First-principles data

HSE06 run on an O vacancy with added 2 F near the interface of amorphous SiO2 on amorphous InGaZnO4, 5.6 Å into the amorphous SiO2 from interface 1 (remark: one site in one model; the defect moves or rebonds away from this site; not checked against measurements) finished: passivation energy gain relative to 2 free F atoms (positive = bound), for charge +2 both with and without the added atoms = 4.59 eV, E_bind(2 F) referenced to free atoms, positive for binding, at EF = EV of a-InGaZnO₄ = 4.59 eV